DFT results

PET-MAD-S 1.6 (machine-learned potential) gives KRhSe₂ (P3̄m1) a volume of 23.0 Å³/atom.